First-principles data

| compound | case | theory | remark | result |
|---|---|---|---|---|
| amorphous In₂O₃ (a-In₂O₃) | O atom (of a hydroxyl; neighbours In at 2.20 Å (which has 5 O), In at 2.21 Å (5 O), In at 2.62 Å (6 O); H at 0.995 Å; 1.0 Å from the defect) at interstitial H (charge +1; as a hydroxyl; nearest metals In at 2.6 Å, In at 2.7 Å, In at 2.8 Å, In at 2.9 Å and In at 3.1 Å), 1 eV broadening, energy scale calibrated to ZnO's measured peak | r²SCAN with a full core hole | such values missed their lab check; a learned potential made the glass | O K-edge absorption onset at a cross section of 0.25 Mb 532.75 eV; center of gravity of the O K-edge absorption from 528 to 548 eV 539.24 eV; 1st peak energy in O K-XANES (of 3 peaks) 534.7 eV; O K-edge absorption peak energy (2nd of 3 peaks) 539.1 eV; photon energy at the 3rd of 3 O K-edge absorption maxima 547.1 eV |
| amorphous indium gallium oxide with an atomic In:Ga ratio of 1:1 | O atom (neighbours Ga at 1.89 Å (which has 4 O), In at 2.08 Å (4 O), In at 2.18 Å (5 O); 2.12 Å from the defect) at an O vacancy (charge +2; the missing O was bonded to 2 In and 1 Ga; nearest metals In at 2.2 Å, In at 2.4 Å, Ga at 2.8 Å, Ga at 3.1 Å and Ga at 3.4 Å), 1 eV broadening, energy scale calibrated to ZnO's measured peak | r²SCAN with half a core hole | such values missed their lab check; a learned potential made the glass; includes a lasting rearrangement of the glass | O K-edge absorption onset at a cross section of 0.25 Mb 531.34 eV; center of gravity of the O K-edge absorption from 528 to 548 eV 538.58 eV; 1st peak energy in O K-XANES (of 6 peaks) 533.4 eV; O K-edge absorption peak energy (2nd of 6 peaks) 535.2 eV; photon energy at the 3rd of 6 O K-edge absorption maxima 537.3 eV; energy position of peak 4 of 6 in the O K-edge X-ray absorption near-edge structure 540.2 eV |
| a-InGaZnO (In:Ga:Zn = 2:1:2) | O atom (neighbours Ga at 1.88 Å (which has 4 O), Ga at 1.89 Å (4 O), Zn at 1.99 Å (4 O)), defect-free, quenched sample 1, 1 eV broadening, energy scale calibrated to ZnO's measured peak | r²SCAN with a full core hole | such values missed their lab check; a learned potential made the glass | O K-edge absorption onset at a cross section of 0.25 Mb 532.84 eV; center of gravity of the O K-edge absorption from 528 to 548 eV 538.43 eV; 1st peak energy in O K-XANES (of 3 peaks) 534.8 eV; O K-edge absorption peak energy (2nd of 3 peaks) 536.9 eV; photon energy at the 3rd of 3 O K-edge absorption maxima 543.9 eV |
| a-InGaZnO (In:Ga:Zn = 1:3:6) | O atom (neighbours Ga at 1.90 Å (which has 5 O), Zn at 1.91 Å (4 O), Zn at 2.01 Å (5 O), Zn at 2.22 Å (4 O)), defect-free, quenched sample 4, 1 eV broadening, energy scale calibrated to ZnO's measured peak | LAK with a full core hole on r²SCAN geometries | such values missed their lab check; a learned potential made the glass | O K-edge absorption onset at a cross section of 0.25 Mb 532.03 eV; center of gravity of the O K-edge absorption from 528 to 548 eV 538.70 eV; 1st peak energy in O K-XANES (of 3 peaks) 534.2 eV; O K-edge absorption peak energy (2nd of 3 peaks) 538.4 eV; photon energy at the 3rd of 3 O K-edge absorption maxima 541.2 eV |
| amorphous InGaZnO4 | O atom (neighbours Ga at 1.93 Å (which has 5 O), Zn at 1.94 Å (4 O), Zn at 2.13 Å (5 O), In at 2.16 Å (6 O)), defect-free, quenched sample 6, 1 eV broadening, energy scale calibrated to ZnO's measured peak | r²SCAN with a full core hole | such values missed their lab check; a learned potential made the glass | O K-edge absorption onset at a cross section of 0.25 Mb 532.24 eV; center of gravity of the O K-edge absorption from 528 to 548 eV 538.86 eV; 1st peak energy in O K-XANES (of 3 peaks) 534.6 eV; O K-edge absorption peak energy (2nd of 3 peaks) 540.0 eV; photon energy at the 3rd of 3 O K-edge absorption maxima 543.4 eV |
| a-InGaZnO (In:Ga:Zn = 3:1:1) | O atom (neighbours In at 2.02 Å (which has 5 O), In at 2.06 Å (6 O), In at 2.09 Å (6 O)), defect-free, quenched sample 4, 1 eV broadening, energy scale calibrated to ZnO's measured peak | r²SCAN with a full core hole | such values missed their lab check; a learned potential made the glass | O K-edge absorption onset at a cross section of 0.25 Mb 531.31 eV; center of gravity of the O K-edge absorption from 528 to 548 eV 538.87 eV; 1st peak energy in O K-XANES (of 3 peaks) 532.9 eV; O K-edge absorption peak energy (2nd of 3 peaks) 540.3 eV; photon energy at the 3rd of 3 O K-edge absorption maxima 543.2 eV |
| amorphous Ga₂O₃ (a-Ga₂O₃) | O atom (neighbours Ga at 1.95 Å (which has 3 O), Ga at 1.97 Å (5 O), Ga at 2.00 Å (4 O), Ga at 2.10 Å (5 O); 2.22 Å from the defect) at an O vacancy (charge 0; the missing O was bonded to 3 Ga; nearest metals Ga at 1.6 Å, Ga at 1.6 Å, Ga at 1.9 Å, Ga at 3.4 Å and Ga at 3.5 Å), 1 eV broadening, energy scale calibrated to ZnO's measured peak | r²SCAN with half a core hole | such values missed their lab check; a learned potential made the glass | O K-edge absorption onset at a cross section of 0.25 Mb 531.99 eV; center of gravity of the O K-edge absorption from 528 to 548 eV 539.21 eV; 1st peak energy in O K-XANES (of 5 peaks) 532.6 eV; O K-edge absorption peak energy (2nd of 5 peaks) 534.5 eV; photon energy at the 3rd of 5 O K-edge absorption maxima 536.1 eV; energy position of peak 4 of 5 in the O K-edge X-ray absorption near-edge structure 539.8 eV |
| amorphous indium zinc oxide with an atomic In:Zn ratio of 1:1 | O atom (neighbours Zn at 1.93 Å (which has 5 O), In at 1.99 Å (5 O), In at 2.11 Å (6 O)), defect-free, quenched sample 3, 1 eV broadening, energy scale calibrated to ZnO's measured peak | r²SCAN with a full core hole | such values missed their lab check; a learned potential made the glass | O K-edge absorption onset at a cross section of 0.25 Mb 531.39 eV; center of gravity of the O K-edge absorption from 528 to 548 eV 538.45 eV; 1st peak energy in O K-XANES (of 4 peaks) 533.8 eV; O K-edge absorption peak energy (2nd of 4 peaks) 537.1 eV; photon energy at the 3rd of 4 O K-edge absorption maxima 541.0 eV; energy position of peak 4 of 4 in the O K-edge X-ray absorption near-edge structure 546.9 eV |
| a-InGaZnO (In:Ga:Zn = 5:1:6) | O atom (neighbours In at 2.05 Å (which has 5 O), In at 2.15 Å (5 O), In at 2.31 Å (6 O), In at 2.54 Å (6 O); 2.59 Å from the defect) at an O vacancy (charge +2; the missing O was bonded to 3 In and 1 Zn; nearest metals In at 2.4 Å, In at 2.5 Å, Zn at 2.7 Å, In at 2.9 Å and Zn at 3.1 Å), 1 eV broadening, energy scale calibrated to ZnO's measured peak | r²SCAN with a full core hole | such values missed their lab check; a learned potential made the glass | O K-edge absorption onset at a cross section of 0.25 Mb 530.47 eV; center of gravity of the O K-edge absorption from 528 to 548 eV 537.74 eV; 1st peak energy in O K-XANES (of 2 peaks) 533.2 eV; O K-edge absorption peak energy (2nd of 2 peaks) 537.8 eV |
| a-InGaZnO (In:Ga:Zn = 2:1:1) | O atom (neighbours Ga at 1.87 Å (which has 5 O), In at 2.09 Å (4 O), In at 2.19 Å (5 O); 1.52 Å from the defect) at an O vacancy (charge +2; the missing O was bonded to 2 In, 1 Ga and 1 Zn; nearest metals In at 2.1 Å, Zn at 2.4 Å, Ga at 2.4 Å, In at 2.7 Å and In at 3.5 Å), 1 eV broadening, energy scale calibrated to ZnO's measured peak | LAK with a full core hole on r²SCAN geometries | such values missed their lab check; a learned potential made the glass; the structure isn't a minimum in HSE06 | O K-edge absorption onset at a cross section of 0.25 Mb 531.65 eV; center of gravity of the O K-edge absorption from 528 to 548 eV 538.59 eV; 1st peak energy in O K-XANES (of 4 peaks) 533.6 eV; O K-edge absorption peak energy (2nd of 4 peaks) 537.1 eV; photon energy at the 3rd of 4 O K-edge absorption maxima 539.2 eV; energy position of peak 4 of 4 in the O K-edge X-ray absorption near-edge structure 544.4 eV |
| a-InGaZnO (In:Ga:Zn = 1:3:2) | O atom (neighbours Zn at 1.85 Å (which has 4 O), Ga at 1.85 Å (4 O), Ga at 1.88 Å (4 O)), defect-free, quenched sample 4, 1 eV broadening, energy scale calibrated to ZnO's measured peak | LAK with a full core hole on r²SCAN geometries | such values missed their lab check; a learned potential made the glass | O K-edge absorption onset at a cross section of 0.25 Mb 532.78 eV; center of gravity of the O K-edge absorption from 528 to 548 eV 538.85 eV; 1st peak energy in O K-XANES (of 2 peaks) 535.0 eV; O K-edge absorption peak energy (2nd of 2 peaks) 547.2 eV |
| a-InGaZnO (In:Ga:Zn = 4:2:3) | O atom (of a hydroxyl; neighbours Zn at 2.09 Å (which has 5 O), In at 2.18 Å (6 O), In at 2.34 Å (6 O); H at 0.994 Å; 0.99 Å from the defect) at interstitial H (charge +1; as a hydroxyl; nearest metals Zn at 2.3 Å, In at 2.6 Å, In at 2.6 Å, Zn at 2.6 Å and In at 3.0 Å), 1 eV broadening, energy scale calibrated to ZnO's measured peak | LAK with a full core hole on r²SCAN geometries | such values missed their lab check; a learned potential made the glass; the structure isn't a minimum in HSE06; includes a lasting rearrangement of the glass | O K-edge absorption onset at a cross section of 0.25 Mb 533.42 eV; center of gravity of the O K-edge absorption from 528 to 548 eV 539.31 eV; 1st peak energy in O K-XANES (of 2 peaks) 535.6 eV; O K-edge absorption peak energy (2nd of 2 peaks) 538.9 eV |
| a-InGaZnO (In:Ga:Zn = 4:1:1) | O atom (neighbours Ga at 1.88 Å (which has 4 O), In at 2.10 Å (5 O), In at 2.11 Å (4 O); 2.62 Å from the defect) at an O vacancy (charge 0; the missing O was bonded to 4 In; nearest metals In at 1.7 Å, In at 1.9 Å, In at 2.4 Å, In at 2.7 Å and In at 3.5 Å), 1 eV broadening, energy scale calibrated to ZnO's measured peak | r²SCAN with half a core hole | such values missed their lab check; a learned potential made the glass | O K-edge absorption onset at a cross section of 0.25 Mb 531.67 eV; center of gravity of the O K-edge absorption from 528 to 548 eV 538.42 eV; 1st peak energy in O K-XANES (of 2 peaks) 535.8 eV; O K-edge absorption peak energy (2nd of 2 peaks) 545.1 eV |
| a-InGaZnO (In:Ga:Zn = 1:1:4) | O atom (neighbours Zn at 1.89 Å (which has 4 O), Zn at 1.99 Å (4 O), Zn at 2.03 Å (4 O), Zn at 2.08 Å (4 O)), defect-free, quenched sample 4, 1 eV broadening, energy scale calibrated to ZnO's measured peak | r²SCAN with a full core hole | such values missed their lab check; a learned potential made the glass | O K-edge absorption onset at a cross section of 0.25 Mb 532.11 eV; center of gravity of the O K-edge absorption from 528 to 548 eV 538.45 eV; 1st peak energy in O K-XANES (of 2 peaks) 534.3 eV; O K-edge absorption peak energy (2nd of 2 peaks) 541.2 eV |
| a-InGaZnO (In:Ga:Zn = 10:1:1) | O atom (neighbours Ga at 1.88 Å (which has 4 O), In at 2.09 Å (5 O), In at 2.18 Å (5 O), In at 2.58 Å (6 O); 2.48 Å from the defect) at an O vacancy (charge +2; the missing O was bonded to 3 In; nearest metals In at 2.3 Å, In at 2.3 Å, In at 2.5 Å, In at 3.1 Å and In at 3.2 Å), 1 eV broadening, energy scale calibrated to ZnO's measured peak | LAK with a full core hole on r²SCAN geometries | such values missed their lab check; a learned potential made the glass | O K-edge absorption onset at a cross section of 0.25 Mb 531.71 eV; center of gravity of the O K-edge absorption from 528 to 548 eV 538.43 eV; 1st peak energy in O K-XANES (of 3 peaks) 534.3 eV; O K-edge absorption peak energy (2nd of 3 peaks) 537.6 eV; photon energy at the 3rd of 3 O K-edge absorption maxima 546.1 eV |
| a-InGaZnO (In:Ga:Zn = 3:1:2) | O atom (of a hydroxyl; neighbours Zn at 1.99 Å (which has 5 O), In at 2.21 Å (6 O), In at 2.45 Å (6 O); H at 0.967 Å; 0.97 Å from the defect) at interstitial H (charge +1; as a hydroxyl; nearest metals Zn at 2.5 Å, Ga at 2.5 Å, In at 2.6 Å, In at 2.8 Å and In at 2.9 Å), 1 eV broadening, energy scale calibrated to ZnO's measured peak | r²SCAN with a full core hole | such values missed their lab check; a learned potential made the glass | O K-edge absorption onset at a cross section of 0.25 Mb 533.52 eV; center of gravity of the O K-edge absorption from 528 to 548 eV 539.36 eV; 1st peak energy in O K-XANES (of 3 peaks) 535.7 eV; O K-edge absorption peak energy (2nd of 3 peaks) 538.5 eV; photon energy at the 3rd of 3 O K-edge absorption maxima 545.1 eV |
| amorphous indium zinc oxide with an atomic In:Zn ratio of 1:3 | O atom (neighbours Zn at 1.92 Å (which has 3 O), Zn at 2.05 Å (4 O), Zn at 2.06 Å (4 O), In at 2.18 Å (5 O); 2.78 Å from the defect) at an O vacancy (charge +2; the missing O was bonded to 4 Zn; nearest metals Zn at 2.4 Å, Zn at 2.5 Å, Zn at 2.5 Å, Zn at 2.6 Å and Zn at 2.8 Å), 1 eV broadening, energy scale calibrated to ZnO's measured peak | LAK with a full core hole on r²SCAN geometries | such values missed their lab check; a learned potential made the glass | O K-edge absorption onset at a cross section of 0.25 Mb 531.62 eV; center of gravity of the O K-edge absorption from 528 to 548 eV 538.54 eV; 1st peak energy in O K-XANES (of 4 peaks) 533.1 eV; O K-edge absorption peak energy (2nd of 4 peaks) 538.3 eV; photon energy at the 3rd of 4 O K-edge absorption maxima 540.8 eV; energy position of peak 4 of 4 in the O K-edge X-ray absorption near-edge structure 546.4 eV |
| a-InGaZnO (In:Ga:Zn = 2:2:1) | O atom (neighbours Ga at 1.84 Å (which has 4 O), In at 2.11 Å (5 O), In at 2.16 Å (5 O)), defect-free, quenched sample 4, 1 eV broadening, energy scale calibrated to ZnO's measured peak | r²SCAN with a full core hole | such values missed their lab check; a learned potential made the glass | O K-edge absorption onset at a cross section of 0.25 Mb 531.81 eV; center of gravity of the O K-edge absorption from 528 to 548 eV 538.51 eV; 1st peak energy in O K-XANES (of 2 peaks) 534.7 eV; O K-edge absorption peak energy (2nd of 2 peaks) 536.8 eV |